{"compound": "Ni3Au", "space_group": "R-3m, #166", "method": "PET-OMat-S (machine-learned potential)", "bulk modulus [GPa]": 179}
{"compound": "rutile HfO2", "space_group": "P4_2/mnm, #136", "measured": "HfO2 (PbCl2 type, Pnma): bulk modulus = 340 GPa", "method": "DFT (PBE)", "bulk modulus [GPa]": 213}
{"compound": "CdMg7", "space_group": "P-6m2", "method": "DFT (PBEsol)", "bulk modulus [GPa]": 40}
{"compound": "PbGe3", "space_group": "P-6m2", "method": "MACE-MPA-0 (machine-learned potential)", "bulk modulus [GPa]": 47}
{"compound": "CoLi4F7", "space_group": "F-43m, #216", "method": "PET-OMat-S (machine-learned potential)", "remark": "doubtful: the cell is unstable against strain in DFT", "bulk modulus [GPa]": 50}
{"compound": "InScO3", "space_group": "Cm, #8", "method": "MACE-MPA-0 (machine-learned potential)", "bulk modulus [GPa]": 139}
{"compound": "Ni2PtCoRu4", "space_group": "P4/mmm, #123", "method": "MACE-MPA-0 (machine-learned potential)", "bulk modulus [GPa]": 277}
{"compound": "WZrC2", "space_group": "P4/mmm, #123", "system": "cell parameters taken from ZrTaC2", "method": "PET-OMat-S (machine-learned potential)", "bulk modulus [GPa]": 241}
{"compound": "GaIn5Se5S", "space_group": "P3m1, #156", "method": "SevenNet-l3i5+D3(BJ) (machine-learned potential)", "bulk modulus [GPa]": 30}
{"compound": "RuAsSb", "space_group": "Pmn21", "method": "rev-vdW-DF2", "bulk modulus [GPa]": 127}
{"compound": "Ga3PAs2", "space_group": "Imm2", "system": "on the lattice of In3PAs2", "method": "DFT (LDA)", "bulk modulus [GPa]": 22}
{"compound": "Ag2MgSiS4", "space_group": "I-4, #82", "method": "SevenNet-0 (machine-learned potential)", "bulk modulus [GPa]": 51}